{"formula": "[Hf(C4H4O4)(OH)2(H2O)2] dissolved in water", "case": "octahedral, singlet, ligand bound by 2 carboxyl O; ligand, in any protonation state: succinate", "xc": "B3LYP-D4/C-PCM with no outer waters", "shortest hafnium–carboxyl oxygen bond length [Å]": 2.087, "longest Hf–O(carboxyl) bond length [Å]": 2.103, "Hf–O distance to the hydroxido ligand [Å]": 1.985, "distance from Hf to the nearest coordinated water oxygen [Å]": 2.271, "d_max(Hf–OH2) [Å]": 2.329}
{"formula": "amorphous phase of In-Ga-Zn-O with 10:1:1 cation stoichiometry", "case": "O atom (bonded to 4 In; 3.59 Å from the defect) at an O vacancy (charge +2; the missing O was bonded to 2 In and 1 Ga; nearest metals Ga at 1.3 Å, In at 2.4 Å, In at 2.5 Å, Zn at 2.9 Å and In at 3.3 Å)", "xc": "HSE06 on r²SCAN geometries", "remark": "such values missed their lab check; a learned potential made the glass; includes a lasting rearrangement of the glass; the sign means little, as η is near 1", "C_Q (e²qQ/h) of ¹⁷O [MHz]": 1.15}
{"formula": "fluorinated (-111) surface of monoclinic HfO2 with 18.3 F atoms per nm²", "case": "surface Hf atom (bonded to 4 O and 4 F; 2.4 Å below the adsorbate-free surface's top heavy atom) beside reacted AlHMe2 (split into CH3Al (on F) and CH4 (with no bond to the surface)), adsorbed at a surface density of 0.76 × 10¹⁴ per cm²", "xc": "r²SCAN ΔSCF on r²SCAN+rVV10 geometries", "remark": "its lab check passed, but had no case like this; the surface is metastable, as it has a lower form; other products may be lower; less sure for a transition metal in a compound", "initial-state contribution to the Hf 4f7/2 core-level shift relative to the substrate peak [eV]": -0.15}
{"formula": "hafnon (hafnium(IV) silicate)", "case": "Cu substitutional on Hf (CuHf), charge +1, spin 2, about C1 symmetry, nucleus: Si with 4 O at 1.60 to 1.71 Å, 4.11 Å from the atom with the most spin", "xc": "DD-PBE0 on HSE06 geometries", "remark": "a lower, rearranged state exists; the isotropic part lacks core polarization", "A_iso(²⁹Si) [MHz]": 7.37, "A_dip(²⁹Si) (A∥ = A_iso + 2A_dip) [MHz]": -0.36}
{"formula": "InGaZnO4 with an amorphous structure", "case": "O atom (bonded to 1 Ga and 3 Zn; to 1 Ga and 2 Zn without the defect; 2.87 Å from the defect) at interstitial H (charge +1; as a hydroxyl; nearest metals In at 2.5 Å, Zn at 2.5 Å, Zn at 2.5 Å, Ga at 2.8 Å and Zn at 3.1 Å)", "xc": "DFT-r2SCAN", "remark": "not checked against measurements; a learned potential made the glass; without the cell's charged background, about 0.2 eV higher per unit of positive charge; with the core hole its sign may differ", "O 1s BE shift (initial state only) vs. mean O BE of the defect-free film [eV]": 0.61, "change in the atom's initial-state O 1s binding energy on introducing the defect [eV]": 0.24}
{"formula": "gas-phase dissociative electron attachment e⁻ + TaO(OH)(OtBu)2 → Ta(OH)(OtBu)2⁻ + O", "xc": "ωB97M-V//ωB97X-D3(BJ)", "remark": "not checked against measurements", "thermochemical threshold at 0 K [eV]": 8.18}
{"formula": "ordered Hf0.5Zr0.5O2", "sg": "Pc, monoclinic", "case": "defect pair of a N substitutional on O and a N substitutional on O (NO–NO), polar orthorhombic phase, Hf and Zr in alternate (001) planes, charge +1, spin 1/2, on the O site with 1 Hf and 2 Zr at a mean 2.11 Å and the O site with 1 Hf and 2 Zr at a mean 2.11 Å, about C1 symmetry, nucleus: O with 2 Zr at 2.11 to 2.34 Å and 2 Hf at 2.14 to 2.16 Å, 2.53 Å from the atom with the most spin", "xc": "PBEsol on HSE06 geometries", "isotropic ¹⁷O HFCC [MHz]": -5.19, "anisotropic ¹⁷O hyperfine coupling constant b (A∥ = a + 2b) [MHz]": -1.77, "¹⁷O quadrupole coupling constant [MHz]": -1.29, "spin-up minus spin-down electron count in the atom's Voronoi cell [electrons]": 0.009}
{"formula": "a Si vacancy with added H near the interface of HfO2/SiO2 on Si0.75Ge0.25(001) strained to Si", "case": "3.1 Å into the Si0.75Ge0.25 from interface 1, the upper (001) face of Si0.75Ge0.25 against SiO2", "xc": "HISS", "remark": "one site in one model; a nearby site is lower; a lower state of another sort isn't counted; not checked against measurements", "ΔE(passivation) with H2 molecules as the source or sink of atoms, for εF at midgap in Si0.75Ge0.25 (negative values exothermic) [eV]": -1.18}
{"formula": "β-trisilicon tetranitride", "case": "defect pair of a B substitutional on Si and a C substitutional on Si (BSi–CSi), total spin moment of 2 μB in the +1 charge state and 1 μB in the 0 charge state, with a metastable structure in the 0 charge state", "xc": "DD-r²SCAN + one-dimensional multiphonon theory with HSE06 coupling", "remark": "from an extrapolated curve; such values missed their lab check badly, and real capture can be far faster", "direct non-radiative multiphonon capture cross-section for holes at room temperature, defect initially in charge state 0 [cm²]": 5.9e-15}
{"formula": "alpha-quartz silicon(IV) oxide", "sg": "P3221, trigonal", "case": "defect pair of a S substitutional on O and an interstitial Na atom (S(O)–Na(i)), charge 0, spin 1/2, about C1 symmetry, nucleus: O with 2 Si at 1.59 to 1.70 Å and 1 Na at 2.17 Å, 1.7 Å from the atom with the most spin", "xc": "DFT-HSE06", "isotropic ¹⁷O HFCC [MHz]": -29.6, "anisotropic ¹⁷O hyperfine coupling constant b (A∥ = a + 2b) [MHz]": -2.21, "¹⁷O quadrupole coupling constant [MHz]": -5.76, "nuclear quadrupole coupling asymmetry η": 0.16, "spin-up minus spin-down electron count in the atom's Voronoi cell [electrons]": 0.018, "net s-electron spin within the atom's projector augmented-wave sphere [electrons]": 0.003}
{"formula": "bare CoSi2(111), ending in a Si-Co-Si trilayer", "case": "C atom (bonded to H, 2 C and Ni; one of 6 alike) of intact adsorbed NiCp2, coverage 0.91 per nm²", "xc": "PBEsol ΔSCF on r²SCAN+rVV10 geometries", "remark": "its lab check passed, but had no case like this; partly dissociated, with a bond stretched by over 18%", "C 1s binding energy (referenced to the Fermi level, calibrated to one measured line) [eV]": 284.37}
{"formula": "InP (indium monophosphide)", "case": "defect pair of a Se substitutional on P and an interstitial H atom (Se(P)–H(i)), charge 0, C3v symmetry, local vibrational mode: the 2nd highest of 2 found about its light atoms, a bend or wag of H across its bond to In, 2-fold degenerate", "xc": "HSE06 at r²SCAN's lattice", "ω_harm (64-site cell, 1 k-point) [cm-1]": 661}
{"formula": "the transition state for diffusion of H into the Mo(100) surface", "case": "the most weakly bound atom of an adsorbed layer of 15.1 H atoms/nm² (12 per cell), with the others left on the surface, between its most stable site on the surface and that up to 2.15 Å deep", "xc": "rev-vdW-DF2", "maximum host displacement Δr_max due to all H atoms in the cell [Å]": 0.40, "substrate distortion energy E_dist per cell from all hydrogen atoms combined [eV]": 1.21}
{"formula": "RP Ba4Ti3O10", "case": "(001) film, -2% biaxial strain, Fmm2, axes of the ideal Ruddlesden-Popper cell with a ≤ b", "xc": "r²SCAN+rVV10", "remark": "not checked against measurements; functionals disagree on whether it's polar", "average polar shift of Ti in the a direction [Å]": 0.024, "mean polar off-centring of titanium along the b axis [Å]": 0.024, "c component of the average Ti polar displacement [Å]": 0.000}
{"formula": "H interstitial near the amorphous SiO2/monolayer MoS2 interface", "case": "monolayer MoS2, 0.4 Å from interface 2, O CN = 1 at q = +1, S CN = 1 at q = -1", "xc": "HISS", "remark": "one site in one model; shallow levels aren't counted", "stable charge q (EF at the ML MoS2 VBM) [e]": 1, "stable charge state with the Fermi level at the conduction band minimum of monolayer MoS2 [e]": -1}
{"formula": "3C-SiC", "sg": "F-43m", "case": "B on Si's site next to C on Si's site, 3C polytype, charge 0, spin 1/2, about Cs symmetry, nucleus: C with 1 C at 1.57 Å and 2 Si at 1.91 Å, with the most spin", "xc": "r²SCAN on HSE06 geometries", "remark": "in a test radical the isotropic part was over 25% off the all-electron value", "A_iso(¹³C) [MHz]": 152, "axial component b of the carbon-13 hyperfine tensor (A∥ = a + 2b) [MHz]": 62.1}
{"formula": "Ti(0001) with a terrace Br coverage of 0.8 nm⁻²", "case": "etch step *Ti + *Br → TiBr(g) (the Ti is an adatom, and takes Br from the terrace), A = 1.19 nm² per surface cell", "xc": "rev-vdW-DF2//r²SCAN+rVV10", "remark": "not checked against measurements; its electronic state is in doubt; r2SCAN+rVV10's magnetism here may be an artefact; the open-shell product is less sure", "reaction energy to the separated products [eV]": 4.95, "reaction energy of the product desorption step [eV]": 4.94}
{"formula": "GaN (gallium mononitride)", "case": "defect pair of a Fe substitutional on Ga and a Zn substitutional on Ga (FeGa–ZnGa), charge 0, spin 2, about C1 symmetry, nucleus: Ga with 4 N at 1.94 to 1.97 Å, 3.2 Å from the atom with the most spin", "xc": "PBEsol on HSE06 geometries", "remark": "the isotropic part lacks core polarization", "isotropic hyperfine parameter a(⁶⁹Ga) [MHz]": 23.8, "axial hyperfine coupling constant b of ⁶⁹Ga (with A∥ = a + 2b) [MHz]": 2.36}
{"formula": "clean W(110)", "case": "ordered monolayer of the carboxylic acid C13H23F3O2 (R-COOH → RCOO* + ½ H2, R = 12,12,12-trifluorododecyl), molecules packed at 4.72 per nm², 1 to a cell", "xc": "BEEF-vdW on rev-vdW-DF2 geometries", "remark": "this kind of calculation missed its lab check; such changes were mostly too negative; a carboxylate has bent over, and binds through its carbon too", "work function shift ΔΦ on coating [eV]": 0.39}
{"formula": "H in-diffusion at Ni/Si-terminated NiSi(111)", "case": "b < a < c setting, least strongly bound atom of a 10.4 nm⁻² H adlayer (8/cell), the rest staying adsorbed, lowest-energy site ≤ 2.15 Å deep → lowest-energy site 2.15–4.3 Å deep", "xc": "BEEF-vdW on rescaled rev-vdW-DF2 geometries", "remark": "not checked against measurements; not the effective barrier, as the route passes a lower minimum that would trap the atom", "transition-state energy relative to the initial state, excluding zero-point energy [eV]": 0.91}
{"formula": "B/P co-doped amorphous silica (3 B and 2 P per 14 Si, Si28B6P4O75 supercell)", "case": "reaction B-O + CH3OH → B-OCH3 + H-O of one molecule with one B-O bond, bond with min. ETS among those tested", "xc": "PBE0-D3(BJ) on r²SCAN+rVV10 geometries", "remark": "barely checked against measurements; the glass is a bond-switching model; probably about 0.2 eV too low, to judge by coupled cluster on molecules", "barrier to reaction from the molecule's energetically most favourable state beside the bond [eV]": 0.99}
{"formula": "B(OH)2-OSi(OH)3 + H3PO4 reaction in water (B–O cleavage, borosilicate glass cluster model)", "case": "no explicit water beyond the model, etchant concentration 1 mol·L⁻¹, associative mechanism", "xc": "ωB97M-V/SMD//B3LYP-D4", "remark": "this method missed its lab check", "ΔG of the reactant complex vs. separated reactants (25 °C) [kJ/mol]": 6.3, "G_rel of the B–O bond-forming, H-transfer transition state TS1 (25 °C, zero at separated reactants) [kJ/mol]": 52.2, "ΔG(separated reactants → intermediate adduct) at 25 °C [kJ/mol]": 48.9, "G_rel(TS2) at 25 °C (B–O bond rupture, isolated reactants = 0) [kJ/mol]": 51.7, "free energy of the product complex with respect to the isolated reactants at 25 °C [kJ/mol]": 19.9}
{"formula": "reaction Al(N(CH3)2)2(CH3)* → Al(N(CH3)2)(CH3)* + N(CH3)2* on Al-terminated D023-ZrAl3(110)", "xc": "rev-vdW-DF2", "remark": "this method missed its lab check", "activation energy from the adsorbed reactant [eV]": 0.60, "ETS − E(gas-phase reactant) [eV]": -2.21}
{"formula": "otherwise clean Ge(111)-2×2 with adatoms", "case": "reaction F* + H* → HF(g) (recombinative desorption) at an adatom and the nearest rest atom (Ge-F and Sn-H), lateral cell area of 1.66 nm²", "xc": "HSE06-D3(BJ)//r²SCAN+rVV10", "remark": "r2SCAN+rVV10 missed its lab check on barriers", "activation barrier [eV]": 1.30, "reverse activation barrier measured from the adsorbed final state [eV]": 0.84}